First-principles data

Task: estimate the HISS result for a Si vacancy with added H near the interface of SiO2 on 4H-SiC(11-20) (site 2.3 Å into 4H-SiC from slab interface 1) (remark: one site in one model; not checked against measurements).
Answer: binding energy (positive if bound) relative to a free H atom (charge -2 before and after) 4.38 eV, binding energy (positive if bound) relative to a free H atom (charge -3 before and after) 4.43 eV and binding energy (positive if bound) relative to a free H atom (Fermi level at the CBM of 4H-SiC) 4.43 eV